DFT results

orthorhombic Sn3InSr4 [Pmm2] by DFT-r2SCAN => calculated band gap 0.00 eV
rhombohedral PdNi2Co [R3m] by DFT-r2SCAN => magnetization 0.91 T, spin polarisation at the Fermi level -67 %
Ba4IrAuI2 [P2/m] by r²SCAN+rVV10 => Im ε_inter at ħω = 0.5 eV 2.5, Im ε_inter at ħω = 0.75 eV 3.6, Im ε_inter at ħω = 1 eV 4.3, Im ε_inter at ħω = 1.25 eV 4.2, Im ε_inter at ħω = 1.5 eV 3.2, Im ε_inter at ħω = 2 eV 3.7
hexagonal Cu9Mg2Y [P63/mmc] by DFT-r2SCAN => plasma energy 4.66 eV, Fermi-surface rms average of vF 5.31 ×10⁵ m/s, ρ0λ product 13.3 ×10⁻¹⁶ Ω m², ħω_p,min 3.63 eV, ωp,max 6.24 eV, ρ × λ (best axis) 7.91 ×10⁻¹⁶ Ω m²